Simulation summary

r²SCAN gives In2AlGaN3As [Amm2, orthorhombic] a formation energy from the elements of -0.24 eV/atom.

vdW-DF-cx predicts that MgZnO2 [P3m1] has a formation energy from the elements of -2.21 eV/atom.

LDA predicts that PbCd5S3Se3 [Cm, monoclinic] (remark: doubtful: it includes the strain energy of another functional's geometry) has a formation energy from the elements of -0.52 eV/atom.

PET-OMat-S (machine-learned potential) predicts that TaTiAl2 [I4/mmm, tetragonal] has a formation energy from the elements of -0.33 eV/atom.

optB88-vdW predicts that Pb8SnSiGe2 [I4/mmm, tetragonal] (remark: doubtful: it includes the strain energy of another functional's geometry) has a formation energy from the elements of 0.21 eV/atom.

SevenNet-0 (machine-learned potential) predicts that YCo4Ni [P-6m2] has a formation energy from the elements of -0.17 eV/atom.

MACE-MPA-0 (machine-learned potential) predicts that SnGeSi2O8 [Pmmm, orthorhombic] has a formation energy from the elements of -2.19 eV/atom.

MACE-MPA-0 (machine-learned potential) gives In2AuSb [F-43m, cubic] a formation energy from the elements of 0.05 eV/atom.

PBEsol gives tetragonal PbTiO3 [P4mm] a formation energy from the elements of -2.42 eV/atom. As measured, it has a formation enthalpy of -2.4847 eV/atom (macedonite, 298.15 K).

PBE gives Ca2BiTaO6 [P4/mmm, tetragonal] a formation energy from the elements of -2.16 eV/atom.

PBEsol gives YNbO4 [Cmmm] a formation energy from the elements of -3.13 eV/atom.

PET-OMat-S (machine-learned potential) gives PtNi4CuAl6 [Pm, monoclinic] a formation energy from the elements of -0.64 eV/atom.